{"formula": "C6Cl2P2S4", "sg": "P21/c, #14", "xc": "rVV10", "atomic volume [Å³/atom]": 19.6}
{"formula": "GeO4Zr", "sg": "P4/nbm, #125", "xc": "AK13", "calculated VBM–CBM gap [eV]": 4.25}
{"formula": "ordered Mg0.5Zn0.5O", "sg": "P3m1, #156", "case": "-3% [11-20] uniaxial strain", "xc": "rSCAN", "remark": "doubtful", "m_h* (harmonic average over directions) [m₀]": 0.876}
{"formula": "AuIn", "sg": "Pnma, #62", "case": "+3.6% uniaxial deformation along [100], cell otherwise fixed", "xc": "GGA-PBEsol", "remark": "doubtful", "strain energy [meV per atom]": 9.369}
{"formula": "Hf4S2Se10TiZr", "sg": "P1, #1", "case": "biaxial ε_∥ = +3%, (001) plane", "xc": "r2SCAN+D3(BJ)", "strain energy [meV per atom]": 10.58, "mean biaxial stress (tension positive) [GPa]": 2.249}
{"formula": "AsGa2P3Sb2", "sg": "P3m1, #156", "xc": "r2SCAN+D3(BJ)", "remark": "doubtful: it includes the strain energy of another functional's geometry", "ΔE_f [eV atom⁻¹]": -0.01}
{"formula": "C2Cl4N3P", "sg": "Cmcm, #63", "case": "biaxial ε_∥ = +1%, (001) plane", "xc": "rVV10", "atomic volume [Å³/atom]": 19.4}
{"formula": "Pt3Se6TaTe2", "sg": "P3m1, #156", "xc": "SOGGA", "average DOS within approximately ±0.4 eV of the Fermi level [states/eV per atom]": 0.439}
{"formula": "Cd8Pt", "sg": "I4/mmm, #139", "xc": "PET-OMAD-S (machine-learned potential)", "atomic volume [Å³/atom]": 19.4}
{"formula": "La2Co2NiPt", "sg": "Pmma", "case": "Pmma order with 100% unlike pairs", "xc": "PET-OMat-S (machine-learned potential)", "atomic volume [Å³/atom]": 20.1}
{"formula": "Pd9V7", "sg": "I4/mmm, #139", "xc": "GGA-PBEsol", "remark": "without LO-TO splitting", "ω_max(Γ) [cm⁻¹]": 265}
{"formula": "ordered GaP0.6As0.4", "sg": "C2, #5", "case": "+2.25% shear, axes [010] and [001]", "xc": "GFN1-xTB (tight binding)", "strain energy [meV per atom]": 1.585, "shear stress [GPa]": 0.995}
{"formula": "Nb3O8Ti", "sg": "P-3m1, #164", "xc": "LDA", "remark": "doubtful", "ΔE_f [eV atom⁻¹]": -2.79}
{"formula": "Ba2Bi2O7", "sg": "C2/m, #12", "xc": "HSE", "atomic volume [Å³/atom]": 21.6}
{"formula": "PdPt7", "sg": "Fm-3m, #225", "case": "at p = 6 GPa", "xc": "r²SCAN", "unit-cell parameter a [Å]": 7.819, "density [g/cm^3]": 20.46, "average nearest-neighbor distance [Å]": 2.764, "shortest Pd–neighbor distance in the first coordination shell [Å]": 2.764, "maximum distance from Pd to its first-shell neighbors [Å]": 2.764, "(V − V_0)/V_0 [%]": -2.140}
{"formula": "CdGeNa2Se3Te", "sg": "Cm, #8", "xc": "MACE-MPA-0 (machine-learned potential)", "lowest zone-center optical phonon frequency (negative if imaginary) [cm⁻¹]": 41.69}